First-principles data

B3LYP-D4/C-PCM gives the first transition state in the aqueous cleavage of the Si-O bond of Si(OH)3-OHf(OH)3 (a cluster model of a silicate of Hf) by HF with H3O⁺ (3 further explicit waters, etchant at 1 mol/L, its parts already together, associative path; at this point: Si-F forms and H transfer) (remark: a structure keeps a stray imaginary mode) a Si-O bond distance (bond to the leaving group) of 1.628 angstrom, a magnitude of the imaginary vibrational frequency of 170 1/cm, a silicon–fluorine separation along the forming bond of 2.129 angstrom and a ∠(incoming group···central atom–leaving group) of 85 °.
ωB97X-D3(BJ) predicts that the gas-phase reaction Si(OCH3)3(CH2CH2CH3) + Si(CH3)(OSiH3)3 → Si(CH3)(OCH3)2(CH2CH2CH3) + Si(OCH3)(OSiH3)3 (second reactant: a molecular model of a methyl; surface modeled: a low-k organosilicate) has a d(Si-O) for the reacting bond of reactant 1 of 1.64 angstrom, a MBO(Si–O) for the reacting bond in the first reactant of 1.21, a Hirshfeld charge of Si in the first reactant of 0.51 e, a length of the silicon–carbon bond that reacts in the second reactant of 1.84 angstrom, a Si–C Mayer bond order in the second reactant (reacting bond) of 1.22 and a Hirshfeld charge q(Si) at the reaction centre of the second reactant of 0.57 e.
B3LYP-D4/C-PCM gives the second intermediate in the aqueous cleavage of the Si-O bond of Si(OH)F2-OSiH3 (a cluster model of SiO2) by HF2⁻ with NH4⁺ (3 further explicit waters, etchant at 1 mol/L, its parts already together, associative path; at this point: adduct) a Si-O bond distance (bond to the leaving group) of 1.735 angstrom.
B3LYP-D4/C-PCM predicts that the first transition state for Si-O bond cleavage by F⁻ in the SiO$_{2}$ cluster model Si(OSiH$_{3}$)$_{3}$-OSiH$_{3}$ in water (3 further explicit waters, etchant at 1 mol/L, associative path; at this point: Si-F forms) has a Si-O bond distance (bond to the leaving group) of 1.652 angstrom, a magnitude of the imaginary vibrational frequency of 77 1/cm, a silicon–fluorine separation along the forming bond of 2.271 angstrom and a ∠(incoming group···central atom–leaving group) of 178 °.